DFT results

| crystal | space group | case | method | remark | result |
|---|---|---|---|---|---|
| interstitial H near the interface of Al2O3 on As-terminated In0.5Ga0.5As(001) | - | 1.6 Å into the In0.5Ga0.5As from interface 2, the lower As-terminated (001) face of In0.5Ga0.5As against Al2O3, bonded to 1 As at charge +1, bonded to 1 As at charge -1 | HSE | one site in one model; a metastable level; its depth differs with its charge; this method missed its lab check; includes rebonding | ΔQ between the relaxed geometries of charge states 0 and -1 18.1 amu^½ Å |
| alpha-Al2O3 | - | Ru interstitial (Ru_i), overall spin moment 2 μB when the defect charge is +4, 1 μB when it is +3 | HISS | the same atoms are lower as another defect; it has rearranged away from the named sites; an unsure charge correction | mass-weighted atomic displacement between the relaxed +4 and +3 charge states 1.15 amu^½ Å; max. atomic displacement, +4/+3 0.10 Å |
| c-Si | - | vacancy–Li defect pair (V_Si–Li_i), overall spin moment 3 μB when the defect charge is 0, 2 μB when it is -1 | HISS | the spin is unsure | mass-weighted atomic displacement between the relaxed 0 and -1 charge states 1.96 amu^½ Å; max. atomic displacement, 0/-1 0.20 Å |
| wurtzite AlN | P63mc | N on Al's site, net spin 1 μB at charge +3 and 0 μB at charge +2, in a metastable form at charge +2 | HSE | - | mass-weighted atomic displacement between the relaxed +3 and +2 charge states 1.33 amu^½ Å; max. atomic displacement, +3/+2 0.14 Å |
| monoclinic HfO2 | P21/c | interstitial Hf, net spin 1 μB at charge +3 and 0 μB at charge +2 | DD-r2SCAN | - | mass-weighted atomic displacement between the relaxed +3 and +2 charge states 3.23 amu^½ Å; max. atomic displacement, +3/+2 0.16 Å |
| beta-N4Si3 | - | Ge–vacancy defect pair (Ge_Si–V_N), 3-coordinate N site, mean N–Si bond length 1.74 Å, spin-only moments 1 μB (charge -2) and 0 μB (charge -3), charge -2 in a higher-lying local minimum | r²SCAN | it has rearranged away from the named sites | mass-weighted atomic displacement between the relaxed -2 and -3 charge states 2.55 amu^½ Å; max. atomic displacement, -2/-3 0.25 Å |
| diamond-cubic Ge | Fd-3m | Ag on Ge's site, net spin 2 μB at charge -1 and 1 μB at charge -2 | HSE | the spin is unsure | mass-weighted atomic displacement between the relaxed -1 and -2 charge states 2.35 amu^½ Å; max. atomic displacement, -1/-2 0.09 Å |
| quartz (O2Si) | P3_221, no. 154 | As–H defect pair (As_Si–H_i), net magnetization 1 μB (q = -1), 0 μB (q = -2), metastable geometry for q = -1 | r²SCAN | one charge is never the lowest (negative U); the pair isn't bound at some charges | mass-weighted atomic displacement between the relaxed -1 and -2 charge states 4.40 amu^½ Å; max. atomic displacement, -1/-2 0.54 Å |
| wurtzite GaN | P63mc | Li on Ga's site next to interstitial H, net spin 2 μB at charge +1 and 1 μB at charge 0 | HSE | - | mass-weighted atomic displacement between the relaxed +1 and 0 charge states 1.89 amu^½ Å; max. atomic displacement, +1/0 0.16 Å |
| monoclinic GaInO4Zn | P2/m, no. 10 | Al–vacancy defect pair (Al_Ga–V_O), cation-ordered model, O sublattice site surrounded by 1 Ga + 3 In at 2.15 Å on average, spin moment 1 μB at charge +1 and 0 μB at charge 0, higher-energy local minimum at charge 0 | HSE | one charge is never the lowest (negative U); the pair isn't bound at some charges | mass-weighted atomic displacement between the relaxed +1 and 0 charge states 3.83 amu^½ Å; max. atomic displacement, +1/0 0.21 Å |
| monoclinic HfO4Zr | Pc, no. 7 | Pt at the Hf position (Pt_Hf), net magnetization 0 μB (q = -2), 1 μB (q = -3), metastable geometry for q = -3 | r²SCAN | one charge is never the lowest (negative U) | mass-weighted atomic displacement between the relaxed -2 and -3 charge states 2.35 amu^½ Å; max. atomic displacement, -2/-3 0.26 Å |
| 4H-CSi | P6_3mc, no. 186 | Cu at the Si position (Cu_Si), at a hexagonal (h) Si lattice site, total spin moment 2 μB in the -1 charge state and 1 μB in the -2 charge state | HSE | - | mass-weighted atomic displacement between the relaxed -1 and -2 charge states 0.76 amu^½ Å; max. atomic displacement, -1/-2 0.06 Å |
| an N vacancy near the interface of Si3N4 on the polar faces of Al0.25Ga0.75N | - | 4.0 Å into the amorphous Si3N4 from interface 2, the N face, (000-1), of Al0.25Ga0.75N against Si3N4, at a site bonded to 3 Si | HSE | one site in one model; the defect moves or rebonds away from this site; this method missed its lab check; includes rebonding | ΔQ between the relaxed geometries of charge states +1 and -1 5.8 amu^½ Å |
| interstitial H near the interface of amorphous Al2O3 on β-Ga2O3(-201) | - | 1.2 Å from interface 2 in a-Al2O3, bonded to 1 O for q = +1 and to 1 Ga for q = -1 | HSE | one site in one model; this method missed its lab check; includes rebonding | ΔQ between the relaxed geometries of charge states +1 and -1 6.3 amu^½ Å |
| beta-Ga2O3 | C2/m | Li on Ga's site, on the Ga site with 4 O neighbours at a mean 1.84 Å, net spin 2 μB at charge 0 and 1 μB at charge -1 | r²SCAN | - | mass-weighted atomic displacement between the relaxed 0 and -1 charge states 2.35 amu^½ Å; max. atomic displacement, 0/-1 0.18 Å |
| interstitial H atom close to the interface of HfO2/SiO2 with Si0.75Ge0.25(001) pseudomorphically strained to Si | - | bottom (001) Si0.75Ge0.25/SiO2 interface #4, site 0.5 Å into Si0.75Ge0.25, 1-fold coordinated to Si at q = +1, 1-fold to Si at q = -1 | HSE | one site in one model; a metastable level; this method missed its lab check; includes rebonding | ΔQ between the relaxed geometries of charge states 0 and -1 7.6 amu^½ Å |
| monoclinic O2Zr | - | Os at the Zr position (Os_Zr), net magnetization 0 μB (q = -2), 1 μB (q = -3), metastable geometry for q = -2 | DD-r2SCAN | one charge is never the lowest (negative U) | mass-weighted atomic displacement between the relaxed -2 and -3 charge states 17.95 amu^½ Å; max. atomic displacement, -2/-3 1.24 Å |
| cubic C | Fd-3m, no. 227 | Ge-vacancy complex (Ge_C–V_C), overall spin moment 1 μB when the defect charge is +1, 2 μB when it is 0 | r²SCAN | - | mass-weighted atomic displacement between the relaxed +1 and 0 charge states 0.13 amu^½ Å; max. atomic displacement, +1/0 0.01 Å |
| interstitial H near the interface of amorphous HfO2 on amorphous In3GaZn2O8 | - | 2.9 Å into the amorphous HfO2 from interface 2, bonded to 1 O at charge +1, bonded to 2 Hf + 1 Zn at charge -1 | HSE | one site in one model; one charge is only metastable; its depth differs with its charge; this method missed its lab check; includes rebonding | ΔQ between the relaxed geometries of charge states +1 and -1 13.8 amu^½ Å |
| interstitial H near the interface of amorphous HfO2 on amorphous InGaZn4O7 | - | 1.1 Å into the amorphous InGaZn4O7 from interface 1, bonded to 1 O at charge +1, bonded to 1 Hf + 1 Zn at charge -1 | HSE | one site in one model; one charge is only metastable; the glass itself may hold the carrier; this method missed its lab check; includes rebonding | ΔQ between the relaxed geometries of charge states +1 and -1 13.0 amu^½ Å |